| Crystal | Space group | System | Functional | Remark | Result |
|---|---|---|---|---|---|
| N dangling bond (backed by three Ga) near the interface of SiO2 on the polar faces of Al0.25Ga0.75N | - | 1.1 Å from the SiO2/N-face Al0.25Ga0.75N(000-1) interface (interface 2), on the Al0.25Ga0.75N side | TASK | one site in one model; the same calculation in HSE06 failed its lab check on Si and SiC | E(0/-1) − EV, with EV of Al0.25Ga0.75N 1.45 eV |
| wurtzite AlN with Sc on 27.1% of the cation sites | - | (0001) film at -1% biaxial strain, one quasi-random Al35Sc13N48 cell, single domain | r2SCAN+rVV10 | not checked against measurements | piezoelectric coefficient e33 1.93 C m⁻²; piezoelectric coefficient e31 -0.74 C m⁻²; piezoelectric coefficient e15 -0.34 C m⁻²; effective piezoelectric stress coefficient e31,f of a clamped film -1.70 C m⁻² |
| a-InGaZnO4 cooled at a rate of 3 × 10¹² K/s | - | O atom (bonded to 3 Ga; 2.92 Å from the defect) at an O vacancy (charge +2; the missing O was bonded to 3 Ga; nearest metals Ga at 1.7 Å, Ga at 2.1 Å, Ga at 2.7 Å, Ga at 2.7 Å and In at 3.3 Å) | LAK on r2SCAN geometries | such values missed their lab check; a learned potential made the glass; includes a lasting rearrangement of the glass | ¹⁷O quadrupole coupling constant (C_Q) 4.76 MHz |
| rock-salt magnesia | - | C interstitial (C_i), 1×10^20 uncharged defects per cm³, each with 2 unpaired electrons | HSE06 (partly with r2SCAN force constants) + T-matrix and Boltzmann transport | the same calculation in r2SCAN missed its lab check; leaves out scattering by the defect's spin or reorientation | κ_lat at 300 K with defect-induced IFC changes alone (defect mass set to zero) 39.6 W m⁻¹ K⁻¹ |
| the reaction NH* → H* + N* on Rh(111) precovered with 6.0 NH per nm² | - | 1.01 nm² cell | r2SCAN+rVV10//rev-vdW-DF2 | not checked against measurements; the layer rearranges into a higher form than its reference, and a lower one may exist; the slab's lower magnetic state isn't used | reaction energy relative to isolated adsorbed species, without coadsorbate interactions 0.02 eV |
| initially clean β-Si3N4(10-10) surface after adsorption of 2.3 HF molecules per nm² | - | 1.32 nm² surface cell | r2SCAN+rVV10 | a rebuilt layer, which a real surface needn't reach | Bader charge state (average net charge) of newly added H attached to 1 N 0.44 e; average H–N bond length of added H bonded to 1 N 1.015 angstrom |
| monoclinic (P21/c) Hf0.5Zr0.5O2 with Ge on 6.25% of the cation sites | - | clamped to the polar phase's (111) plane at +1% biaxial strain, in its own lowest orientation, one quasi-random Hf15Zr15Ge2O64 cell | PBEsol | not checked against measurements; the monoclinic phase is strongly distorted | shortest lattice parameter of the pseudocubic cell 5.065 angstrom; intermediate pseudocubic lattice constant 5.165 angstrom; longest pseudocubic lattice parameter 5.409 angstrom |
| breakup of a free Pt(O2CH) molecule into atomic platinum and O2CH⁻ on electron capture | - | - | r2SCAN-D4//ωB97X-D3(BJ) | not checked against measurements; a ground state's spin is unsure | thermochemical threshold Eth(0 K) -0.20 eV |
| α-aluminum oxide | - | C-H pair (C_O–H_i), charge -1, C1 symmetry, local vibrational mode: the 4th highest of 4, an asymmetric Al-C-Al stretch | r²SCAN | may lie within the host's longitudinal optical band | fraction of the mode's kinetic energy localized on the defect's C atom 0.54; fraction of the mode's kinetic energy localized on the defect's H atom 0.12; fractional contribution to the kinetic energy of the mode from one aluminum atom located 1.89 Å from the defect hydrogen 0.05; vibration angle of the defect's C atom with respect to the c-axis 69 ° |
| t-ZrO2 (space group P42/nmc) with 6.25% Ge on cation sites and 3.12% uncompensated V_O per O site | - | fully relaxed, single Zr30Ge2O62 SQS | r2SCAN+rVV10 | not checked against measurements | one third of the trace of the optical dielectric tensor 5.20 |
| monoclinic Ba2Mg3Si4 | #12 | r2SCAN-optimized geometry with lattice parameters b < a < c | HSE06 + Boltzmann transport with a constant relaxation time | the same calculation in r2SCAN missed its lab check on Hall coefficients for a constant mean free path; a component's sign depends on the scattering that is assumed | orientationally averaged weak-field ordinary Hall coefficient at 295 K 52.7 ×10⁻¹⁰ m³/C |
| a-InGaZnO (In:Ga:Zn = 1:4:1) | - | O atom (bonded to 2 Ga and 1 Zn; 3.13 Å from the defect) at an O vacancy holding one H (charge +1; as H on metal; the missing O was bonded to 1 In and 2 Ga; nearest metals Ga at 1.7 Å, Ga at 1.9 Å, In at 2.2 Å, Ga at 3.4 Å and In at 3.4 Å) | HSE06 on r2SCAN geometries | such values missed their lab check; a learned potential made the glass; the sign means little, as η is near 1 | ¹⁷O quadrupole coupling constant (C_Q) -3.98 MHz |